Simulation summary

the gas-phase dissociative electron attachment e⁻ + Fe(CO)3(SMe2) → Fe(CO)3⁻ + Me2S by PBE0-D3(BJ)//ωB97X-D3(BJ) (remark: not checked against measurements; a ground state's spin is unsure) → E$_{th}$ (thermochemical, 0 K) -0.30 eV
gas-phase dissociative electron attachment e⁻ + TeMeCl → TeCl⁻ + CH3 by r2SCAN-D4//ωB97X-D3(BJ) (remark: not checked against measurements) → E$_{th}$ (thermochemical, 0 K) -0.20 eV
the gas-phase dissociative electron attachment e⁻ + P(SH)2 → P(SH)⁻ + SH by r2SCAN-D4//ωB97X-D3(BJ) (remark: not checked against measurements) → E$_{th}$ (thermochemical, 0 K) 1.46 eV
gas-phase DI process e⁻ + SiCl$_{3}$(OAc) → 2e⁻ + SiCl$_{3}$⁺ + OAc by PBE0-D3(BJ)//ωB97X-D3(BJ) (remark: not checked against measurements) → E$_{th}$ (thermochemical, 0 K) 12.60 eV